First-principles data

Formula & Symmetry & Method & Volume [Å³ per atom] \\
\hline
Pt3Zn2Te & #139 & r2SCAN+rVV10 & 16.9 \\